1. gaseous AsH(NEt2)2⁺, doublet, cation of: bis(diethylamino)arsine: ωB97X-D3(BJ) Hirshfeld atomic charge of As 0.38 e, q_Hirshfeld(terminal H on central As) 0.01 e, least positive Hirshfeld charge on one diethylamido ligand 0.12 e, most positive Hirshfeld charge on one diethylamido ligand 0.48 e, Hirshfeld spin on As 0.09, Hirshfeld N_α − N_β for the terminal H on the central As 0.03